Simulation summary

[r2SCAN] CoNiZn2 (P4/mmm): density = 9.018 g/cm³, mean distance to the nearest neighbour = 2.459 Å, lattice constant a = 3.977 Å, lattice constant c = 2.891 Å, mean distance from the Co site to its 8 nearest neighbours = 2.459 Å
[r2SCAN] YLuCuO2 (I4mm, No. 107): density = 7.032 g/cm³, mean distance to the nearest neighbour = 2.399 Å, lattice constant a = 3.823 Å, lattice constant c = 11.62 Å, mean distance from the Cu site to its 22 nearest neighbours = 3.507 Å
[PBEsol] Ti2RhPtSi2 (P-6m2, No. 187): density = 8.879 g/cm³, mean distance to the nearest neighbour = 2.512 Å, lattice constant a = 4.254 Å, lattice constant c = 5.370 Å, mean distance from the Si site to its 11 nearest neighbours = 2.685 Å
[r2SCAN] SrPdSb (P63/mmc, No. 194): density = 6.364 g/cm³, mean distance to the nearest neighbour = 2.907 Å, lattice constant a = 4.526 Å, lattice constant c = 9.290 Å, mean distance from the Sb site to its 3 nearest neighbours = 2.613 Å
[r2SCAN] Zr3In (Pm-3n, No. 223): density = 7.173 g/cm³, mean distance to the nearest neighbour = 2.906 Å, lattice constant a = 5.645 Å, mean distance from the Zr site to its 14 nearest neighbours = 3.280 Å
[r2SCAN] Au2HgSiS3Se (Cm, No. 8): density = 6.923 g/cm³, mean distance to the nearest neighbour = 2.262 Å, lattice constant a = 8.626 Å, lattice constant b = 7.682 Å, lattice constant c = 7.140 Å, β of the conventional cell = 126.0 °
[r2SCAN] MnFe2Pb3 (Cmmm): density = 10.24 g/cm³, mean distance to the nearest neighbour = 2.794 Å, lattice constant a = 5.513 Å, lattice constant b = 9.728 Å, lattice constant c = 4.768 Å, mean distance from the Pb site to its 6 nearest neighbours = 2.844 Å
[r2SCAN] NaMgBO3 (P-1, No. 2): density = 2.788 g/cm³, mean distance to the nearest neighbour = 1.621 Å, lattice constant a = 5.421 Å, lattice constant b = 5.455 Å, lattice constant c = 5.730 Å, mean distance from the Na site to its 4 nearest neighbours = 2.312 Å
[r2SCAN] SrHgCu2As2 (P-3m1, No. 164): density = 7.802 g/cm³, mean distance to the nearest neighbour = 2.641 Å, lattice constant a = 4.195 Å, lattice constant c = 7.891 Å, mean distance from the Hg site to its 12 nearest neighbours = 2.970 Å
[HSE06] Cd2PbHgSTe3 (Pm, No. 6): density = 6.118 g/cm³, mean distance to the nearest neighbour = 2.729 Å, lattice constant a = 7.491 Å, lattice constant b = 4.696 Å, lattice constant c = 8.085 Å, β of the conventional cell = 91.02 °
[r2SCAN] AsVO4 (I41/amd, No. 141): density = 4.408 g/cm³, mean distance to the nearest neighbour = 1.782 Å, lattice constant a = 6.748 Å, lattice constant c = 6.282 Å, mean distance from the As site to its 8 nearest neighbours = 2.272 Å
[r2SCAN] BeO (I4/m, No. 87): density = 2.600 g/cm³, mean distance to the nearest neighbour = 1.579 Å, lattice constant a = 6.794 Å, lattice constant c = 2.769 Å, shortest distance from Be to another atom = 1.579 Å; vs experiment: BeO (P63mc): density 3 g/cm³ (fiber)
[r2SCAN] ZnB2O4 (Cccm, No. 66): density = 4.345 g/cm³, mean distance to the nearest neighbour = 1.581 Å, lattice constant a = 4.036 Å, lattice constant b = 7.572 Å, lattice constant c = 7.552 Å, mean distance from the Zn site to its 8 nearest neighbours = 2.280 Å; vs experiment: ZnB2O4 (phase not stated): density 4.2 g/cm³ (single crystal)
[r2SCAN] Ra2YMoO6 (Fm-3m, No. 225), (001) plane strained biaxially by -1.5%: density = 8.168 g/cm³, mean distance to the nearest neighbour = 2.189 Å, shortest distance from Ra to its first shell of neighbours = 2.955 Å, longest distance from Ra to its first shell of neighbours = 2.991 Å, strain normal to the (001) plane = 0.919 %
[HSE06] Pb2Ag2SeTeF2 (P4mm, No. 99): density = 8.396 g/cm³, mean distance to the nearest neighbour = 2.687 Å, lattice constant a = 4.218 Å, lattice constant c = 9.724 Å, mean distance from the Pb site to its 4 nearest neighbours = 2.571 Å
[r2SCAN] BeCd2SSe2 (P3m1, No. 156): density = 6.052 g/cm³, mean distance to the nearest neighbour = 2.626 Å, lattice constant a = 3.763 Å, lattice constant c = 9.481 Å, mean distance from the Be site to its 6 nearest neighbours = 2.521 Å
[PBEsol] Ca2EuLa3Zn3In3 (Imm2): density = 6.089 g/cm³, mean distance to the nearest neighbour = 3.249 Å, lattice constant a = 5.340 Å, lattice constant b = 16.05 Å, lattice constant c = 7.570 Å, mean distance from Ca to its 8 nearest neighbours = 3.253 Å
[r2SCAN] MgBeGeSiAs4 (I-4): density = 4.154 g/cm³, mean distance to the nearest neighbour = 2.364 Å, lattice constant a = 5.593 Å, lattice constant c = 11.08 Å, mean distance from the Mg site to its 4 nearest neighbours = 2.545 Å
[r2SCAN] Mg2ScNbO6 (C2/m, No. 12): density = 4.204 g/cm³, mean distance to the nearest neighbour = 1.994 Å, lattice constant a = 9.300 Å, lattice constant b = 5.574 Å, lattice constant c = 5.172 Å, β of the conventional cell = 123.7 °
[HSE06] Rb2AuCuS2 (C2/m, No. 12): density = 4.155 g/cm³, mean distance to the nearest neighbour = 2.579 Å, lattice constant a = 14.65 Å, lattice constant b = 5.068 Å, lattice constant c = 5.334 Å, β of the conventional cell = 90.59 °
[HSE06] Al8C2S7O (Cm, No. 8): density = 2.380 g/cm³, mean distance to the nearest neighbour = 2.057 Å, lattice constant a = 9.978 Å, lattice constant b = 6.676 Å, lattice constant c = 10.09 Å, β of the conventional cell = 94.45 °
[PBEsol] BaBi2B2O7 (R32, No. 155): density = 6.656 g/cm³, mean distance to the nearest neighbour = 1.686 Å, lattice constant a = 5.123 Å, lattice constant c = 22.68 Å, mean distance from the Bi site to its 3 nearest neighbours = 2.083 Å
[r2SCAN] Ta3MoW2B6 (C2, No. 5): density = 13.78 g/cm³, mean distance to the nearest neighbour = 2.112 Å, lattice constant a = 7.025 Å, lattice constant b = 8.547 Å, lattice constant c = 4.488 Å, β of the conventional cell = 106.7 °
[HSE06] Fr2Ga2Sb2O (C2/m, No. 12): density = 6.226 g/cm³, mean distance to the nearest neighbour = 2.563 Å, lattice constant a = 12.97 Å, lattice constant b = 4.456 Å, lattice constant c = 9.084 Å, β of the conventional cell = 120.9 °